Simulation summary

We ran rev-vdW-DF2//r²SCAN+rVV10 on the reaction [C2H5S]* + Hf(NMe2)4 → NMe2* + [C2H5S]Hf(NMe2)3 (Hf(NMe2)4 = tetrakis(dimethylamido)hafnium) at a full inhibitor layer of ethanethiol (bound by EtSH → C2H5S* + ½ H2; 6.1 per nm²), less one molecule per cell, on bare Cu(111) (1.48 nm² cell) (remark: not checked against measurements) and found that its reaction energy from the separated reactants to the separated products is 1.20 eV.